Calculated properties

TiNb7Si8O32 (I-42m)
functional: DFT-r2SCAN
remark: the magnetic order is undecided
largest atomic moment: 0.69 μB
magnetisation: 0.16 T
size of the spin polarisation at Fermi level: 100 %
lead of parallel spins over the best other order: 1 meV per magnetic atom

ZnMn2Te4 (Fd-3m)
functional: DFT-r2SCAN
largest atomic moment: 4.13 μB
magnetisation: 0.49 T
size of the spin polarisation at Fermi level: 99 %
lead of parallel spins over the best other order: 68 meV per magnetic atom

CePt3Al2 (P6/mmm)
functional: DFT-r2SCAN
remark: the magnetic order is undecided
largest atomic moment: 0.97 μB
magnetisation: 0.11 T
size of the spin polarisation at Fermi level: 46 %
lead of parallel spins over the best other order: 1 meV per magnetic atom

Gd11ScAl20O48 (F222)
functional: DFT-r2SCAN
remark: the magnetic order is undecided
largest atomic moment: 6.88 μB
magnetisation: 0.09 T
lead of parallel spins over the best other order: -1 meV per magnetic atom

CoNiAs2 (P-3m1)
functional: DFT-r2SCAN
remark: the magnetic order is undecided
largest atomic moment: 0.39 μB
magnetisation: 0.00 T
size of the spin polarisation at Fermi level: 0.00 %
lead of parallel spins over the best other order: -3 meV per magnetic atom

BaCoO2 (P3_121)
functional: DFT-HSE06
largest atomic moment: 2.40 μB
magnetisation: 0.00 T
lead of parallel spins over the best other order: -70 meV per magnetic atom

Ca5MnO6 (C2/m)
functional: r2SCAN+U
largest atomic moment: 4.35 μB
magnetisation: 0.00 T
lead of parallel spins over the best other order: -2 meV per magnetic atom

EuPd2Si2 (I4/mmm)
functional: DFT-r2SCAN
largest atomic moment: 6.71 μB
magnetisation: 0.00 T
size of the spin polarisation at Fermi level: 0.00 %
lead of parallel spins over the best other order: -20 meV per magnetic atom

Sr8Zr7VO24 (P-1)
functional: r2SCAN0
remark: the magnetic order is undecided
largest atomic moment: 0.80 μB
magnetisation: 0.00 T
lead of parallel spins over the best other order: 0.0 meV per magnetic atom

Gd3Ga5O12 garnet
functional: DFT-HSE06
remark: the magnetic order is undecided
largest atomic moment: 6.90 μB
magnetisation: 0.00 T
lead of parallel spins over the best other order: 0.0 meV per magnetic atom

lead molybdenum sulfide Chevrel phase
functional: DFT-r2SCAN
remark: the magnetic order is undecided
largest atomic moment: 0.14 μB
magnetisation: 0.06 T
size of the spin polarisation at Fermi level: 11 %
lead of parallel spins over the best other order: 2 meV per magnetic atom

Mo5Mn6Si8 (Pnma)
functional: DFT-r2SCAN
remark: the magnetic order is undecided
largest atomic moment: 2.76 μB
magnetisation: 0.70 T
size of the spin polarisation at Fermi level: 0.00 %
lead of parallel spins over the best other order: 3 meV per magnetic atom

Ba4Ir2O9 (P-3m1)
functional: DFT-r2SCAN
remark: the magnetic order is undecided
largest atomic moment: 0.80 μB
magnetisation: 0.20 T
size of the spin polarisation at Fermi level: 100 %
lead of parallel spins over the best other order: 2 meV per magnetic atom

MnNi4Al3 (Im-3m)
functional: DFT-r2SCAN
largest atomic moment: 3.63 μB
magnetisation: 0.00 T
size of the spin polarisation at Fermi level: 0.00 %
lead of parallel spins over the best other order: -17 meV per magnetic atom

CeRhCd (Cmcm)
functional: DFT-r2SCAN
remark: the magnetic order is undecided
largest atomic moment: 0.40 μB
magnetisation: 0.00 T
size of the spin polarisation at Fermi level: 0.00 %
lead of parallel spins over the best other order: 0.0 meV per magnetic atom

ZnMnTi2O6 (R3)
functional: r2SCAN+U
largest atomic moment: 4.15 μB
magnetisation: 0.00 T
lead of parallel spins over the best other order: -2 meV per magnetic atom